r2SCAN ΔSCF on r2SCAN+rVV10 geometries predicts that a surface Hf atom (bonded to 4 O and H; 0.9 Å below the adsorbate-free surface's top heavy atom) beside intact adsorbed B2H6 on clean monoclinic HfO2(001) surface (coverage 0.95 per nm²) (remark: its lab check passed, but had no case like this; the surface is metastable, as it has a lower form; its calibration, in a metal, may not carry over; at best metastable, as a reacted form is lower; a bond of the surface opens; less sure for a transition metal in a compound) has a Hf 4f7/2 core ionization energy (relative to the vacuum level of the surface with no adsorbate, calibrated using one experimental peak) of 22.46 eV.